With r²SCANh, we obtain for Ag2RuCO2F6 in P-1 a calculated least direct gap of 1.90 eV and a density of 4.01 g/cm³.

With r²SCAN+U, we obtain for BaVSi₂O₆ in I4/m a bulk modulus of 77 GPa.

Calculations on WBC in Pnma with r²SCAN yield a density of 12.19 g/cm³, an energy above competing phases of 395 meV/atom, a cohesive energy of 7.12 eV/atom and a states at Fermi level of 0.19 per eV per atom.

Calculations on Y₇B in P2₁ with r²SCAN yield a formation energy of -0.01 eV per atom.